WC (P-6m2), free-standing 0.97 nm diameter [10-10] nanowire, 36 atoms per repeat, as W18C18, 300 K, current along the wire | DFT (r2SCAN) (remark: not checked against measurements; magnetic here, unlike the bulk, perhaps spuriously; functionals differ widely on its moments; another spin state competes; very sensitive to the Fermi level) | ballistic conductance 1.31 G₀ | Sharvin conductance per unit area 0.137 ×10¹⁵ S/m² | ballistic conductance per unit area relative to bulk 0.517 | conductivity ratio σ/σ$_{bulk}$ assuming equal, constant relaxation times 0.130 | ratio of majority-spin to total ballistic conductance 46 %